{"formula": "Hf2Te6Ti", "sg": "P-3m1", "case": "+1% biaxial strain parallel to (0001)", "xc": "HSE12s+SOC", "DOS within ~0.2 eV of EF [states/eV per atom]": 0.208}
{"formula": "AsGa2N4Sb3", "sg": "R3m", "case": "keeping the In3Ga2N4As lattice", "xc": "HSE06 hybrid DFT", "remark": "doubtful", "DOS within ~0.2 eV of EF [states/eV per atom]": 0.162}
{"formula": "Al3AuPd2", "sg": "P4/mmm", "xc": "HSE06 hybrid DFT", "DOS within ~0.2 eV of EF [states/eV per atom]": 0.217}
{"formula": "TaCuAl", "sg": "P-62m", "xc": "MS1", "DOS within ~0.2 eV of EF [states/eV per atom]": 0.504}
{"formula": "CuOPdSb", "sg": "P4/nmm", "xc": "r²SCAN+SOC", "DOS within ~0.2 eV of EF [states/eV per atom]": 0.519}
{"formula": "NNb3", "sg": "R-3c", "xc": "r2SCAN meta-GGA", "DOS within ~0.2 eV of EF [states/eV per atom]": 0.680}
{"formula": "NbNiSn", "sg": "F-43m", "case": "at 3 GPa", "xc": "r2SCAN meta-GGA", "DOS within ~0.2 eV of EF [states/eV per atom]": 1.124, "mean carrier speed at the Fermi energy [10⁵ m/s]": 2.444}
{"formula": "Hf3TaO", "sg": "Pm-3m", "xc": "r²SCAN+SOC", "DOS within ~0.2 eV of EF [states/eV per atom]": 0.436}
{"formula": "AuZn3", "sg": "P6_3/mmc", "xc": "r2SCAN meta-GGA", "DOS within ~0.2 eV of EF [states/eV per atom]": 0.210}
{"formula": "AuCa4Ga", "sg": "P4/mmm", "case": "keeping the Sr4AuGa lattice", "xc": "r2SCAN meta-GGA", "DOS within ~0.2 eV of EF [states/eV per atom]": 0.701, "directionally averaged bare plasma frequency [eV]": 3.661, "ab-plane unscreened plasma frequency [eV]": 3.943, "free-carrier plasma energy in the c direction [eV]": 3.017, "direction-averaged ρλ [10⁻¹⁶ Ω m²]": 22.87, "in-plane ρλ product [10⁻¹⁶ Ω m²]": 19.76}
{"formula": "PbSi3", "sg": "Fmm2", "xc": "mBEEF", "DOS within ~0.2 eV of EF [states/eV per atom]": 0.021}
{"formula": "AgAl4Cu", "sg": "R-3m", "case": "keeping the RuCuAl4 lattice", "xc": "HSE06 hybrid DFT", "DOS within ~0.2 eV of EF [states/eV per atom]": 0.237}
{"formula": "Co2C", "sg": "Pnnm", "case": "-0.75% biaxial strain in the (001) plane", "xc": "r2SCAN meta-GGA", "DOS within ~0.2 eV of EF [states/eV per atom]": 0.872, "elastic strain energy [meV/atom]": 1.408, "average in-plane stress (tensile positive) [GPa]": -3.501}
{"formula": "CuNiRhSn", "sg": "F-43m", "case": "keeping the RhNiCuGa lattice", "xc": "DFT-LDA", "remark": "doubtful", "DOS within ~0.2 eV of EF [states/eV per atom]": 0.534, "highest spin moment of any atom [Bohr magnetons]": 0.000}
{"formula": "Al3Ti", "sg": "Pmmm", "xc": "optB88-vdW", "DOS within ~0.2 eV of EF [states/eV per atom]": 0.527}
{"formula": "BaIn2", "sg": "Imma", "case": "+1.5% biaxial strain in the (001) plane, other dimensions held", "xc": "HSE06 hybrid DFT", "DOS within ~0.2 eV of EF [states/eV per atom]": 0.158, "elastic strain energy [meV/atom]": 3.593, "average in-plane stress (tensile positive) [GPa]": 1.113}
{"formula": "AuCuPdZn", "sg": "Pmmm", "xc": "DFT (PBEsol)", "DOS within ~0.2 eV of EF [states/eV per atom]": 0.188, "mean carrier speed at the Fermi energy [10⁵ m/s]": 7.248, "GH [GPa]": 60.91, "Young's modulus (Voigt–Reuss–Hill average) [GPa]": 163.3, "directionally averaged bare plasma frequency [eV]": 5.817, "direction-averaged ρλ [10⁻¹⁶ Ω m²]": 14.75}
{"formula": "Co2LiP2", "sg": "I4/mmm", "xc": "DFT-LDA", "DOS within ~0.2 eV of EF [states/eV per atom]": 0.539}
{"formula": "S5SeTaTi2", "sg": "P3m1", "xc": "r²SCAN+D3(BJ)", "DOS within ~0.2 eV of EF [states/eV per atom]": 0.381, "GH [GPa]": 27.80, "Young's modulus (Voigt–Reuss–Hill average) [GPa]": 69.87, "C11 [GPa]": 175.2, "C12 [GPa]": 56.60, "C13 [GPa]": 9.32}
{"formula": "NiRuZn2", "sg": "P4/mmm", "xc": "MS-PBEl", "DOS within ~0.2 eV of EF [states/eV per atom]": 0.965, "mean carrier speed at the Fermi energy [10⁵ m/s]": 3.068}
{"formula": "Ti3Cu2Pd", "sg": "P4/mmm", "case": "on the lattice of Ti3Ir2Pd", "xc": "r2SCAN meta-GGA", "DOS within ~0.2 eV of EF [states/eV per atom]": 1.418, "directionally averaged bare plasma frequency [eV]": 4.437, "ab-plane unscreened plasma frequency [eV]": 5.142, "free-carrier plasma energy in the c direction [eV]": 2.487, "direction-averaged ρλ [10⁻¹⁶ Ω m²]": 7.749, "in-plane ρλ product [10⁻¹⁶ Ω m²]": 5.848}
{"formula": "MnSiZn", "sg": "P4/nmm", "xc": "r²SCAN+SOC", "remark": "not the ground state", "DOS within ~0.2 eV of EF [states/eV per atom]": 0.470, "highest spin moment of any atom [Bohr magnetons]": 2.422, "largest magnitude of the atomic orbital moment μL [Bohr magnetons]": 0.008}
{"formula": "Sr3CdIn2", "sg": "P4/mmm", "xc": "SG4", "DOS within ~0.2 eV of EF [states/eV per atom]": 0.624}
{"formula": "Hf2N", "sg": "P-3m1", "xc": "r2SCAN meta-GGA", "DOS within ~0.2 eV of EF [states/eV per atom]": 0.671, "mean carrier speed at the Fermi energy [10⁵ m/s]": 3.484, "directionally averaged bare plasma frequency [eV]": 4.218, "ab-plane unscreened plasma frequency [eV]": 4.073, "free-carrier plasma energy in the c direction [eV]": 4.496, "direction-averaged ρλ [10⁻¹⁶ Ω m²]": 11.67}
{"formula": "WTaAl2", "sg": "Cmmm", "xc": "r2SCAN meta-GGA", "DOS within ~0.2 eV of EF [states/eV per atom]": 0.557, "mean carrier speed at the Fermi energy [10⁵ m/s]": 5.956, "directionally averaged bare plasma frequency [eV]": 6.596, "direction-averaged ρλ [10⁻¹⁶ Ω m²]": 8.226}
{"formula": "cubic NNi4", "case": "-1.6% biaxial strain parallel to (001)", "xc": "optB86b-vdW+SOC", "DOS within ~0.2 eV of EF [states/eV per atom]": 1.575, "highest spin moment of any atom [Bohr magnetons]": 0.599, "largest magnitude of the atomic orbital moment μL [Bohr magnetons]": 0.087}
{"formula": "AlAsNP", "sg": "P222_1", "xc": "HSE06 hybrid DFT", "DOS within ~0.2 eV of EF [states/eV per atom]": 0.037}
{"formula": "AgCu3Pt", "sg": "R3m", "case": "keeping the NiAgCu3 lattice", "xc": "HSE03", "DOS within ~0.2 eV of EF [states/eV per atom]": 0.270}
{"formula": "GaGeMn", "sg": "P4/nmm", "xc": "r2SCAN meta-GGA", "DOS within ~0.2 eV of EF [states/eV per atom]": 0.507, "spin polarisation near the Fermi level [%]": -24.03, "highest spin moment of any atom [Bohr magnetons]": 3.317, "experiment": "ordered moment = 1.66 μB (Cu2Sb type, for Mn, M(I) site)"}
{"formula": "In4La4SSe", "sg": "C2/m", "xc": "r2SCAN meta-GGA", "DOS within ~0.2 eV of EF [states/eV per atom]": 0.281}
{"formula": "Al2C", "sg": "P-3m1", "xc": "DFT-LDA", "DOS within ~0.2 eV of EF [states/eV per atom]": 0.310}
{"formula": "CuRhW2", "sg": "Pmm2", "xc": "r²SCAN+SOC", "DOS within ~0.2 eV of EF [states/eV per atom]": 0.623, "mean carrier speed at the Fermi energy [10⁵ m/s]": 4.254}